Task: estimate the r²SCAN-D4/SMD//B3LYP-D4 result for Si-N bond breaking by H2F3⁻ (aqueous, SiO_xN_y cluster model Si(OSiH3)2(NH2)-NHSiH3) (associative pathway, second alternative to the lowest one located, 3 additional explicit waters, etchant concentration 1 mol/L) (remark: this method missed its lab check; ωB97M-V's Si-N barriers are far below those from measured etch rates).
Answer: Gibbs energy barrier at 25 °C (largest rise from the reactants or any minimum reached first) 44.3 kJ/mol

Task: estimate the rev-vdW-DF2 result for Si-terminated IrSi(011) with one Ir atom 0.8 Å below the surface replaced by H (lattice parameters b < a < c, off-centre H in the vacancy, with vacancy formation) (remark: this method missed its lab check on pure metals; metastable, as the impurity lies lower away from the site).
Answer: substitution energy (H taken from gaseous ½ H2, Ir returned to solid Ir) 1.06 eV and segregation energy (from the like site 3.5 Å deep, negative if this site is favored) -0.46 eV

Q: What does r²SCAN molecular dynamics give for the recoil ejection of Si(CH3)2 from the surface of a-SiO2 surface with 4.1 Si-CH3 moieties per nm² (single trajectory, 15.83 eV kick to the whole Si(CH3)2 group along the outward normal (2 Si-O surface bonds, Si 2.64 Å below the topmost atom), 1.45 nm² cell at 0 K, fragment taken as the kicked atoms with the ligands they carried, less any lost on the way) (remark: a learned potential made the glass)?
A: The force pulling the departing fragment back (at 72.18 fs) is 0.72 eV/Å, the force pulling the departing fragment back (at 89.35 fs) is 4.14 eV/Å, the force pulling the departing fragment back (at 116.35 fs) is -0.18 eV/Å, the force pulling the departing fragment back (at 150.71 fs) is 1.20 eV/Å, the force pulling the departing fragment back (at 189.79 fs) is -0.21 eV/Å and the force pulling the departing fragment back (at 233.27 fs) is 0.44 eV/Å.

Q: What does r²SCAN give for an In atom (bonded to 5 O; 3.59 Å from the defect) at interstitial H (charge -1; as a hydroxyl; nearest metals Ga at 2.3 Å, In at 2.3 Å, In at 2.6 Å, In at 2.9 Å and Ga at 2.9 Å) in amorphous In-Ga-Zn oxide (In:Ga:Zn = 3:2:1) (remark: not checked against measurements; a learned potential made the glass; it may ionize in a larger cell; metals trap two of the electrons, and in HSE06 such forms are almost never as stable as charge +1; without the cell's charged background, about 0.2 eV higher per unit of positive charge; with the core hole its sign may differ)?
A: The initial-state In 1s binding-energy shift (relative to its element's mean in the defect-free film) is -0.04 eV and the initial-state In 1s binding-energy shift (relative to the same atom without the defect) is 0.13 eV.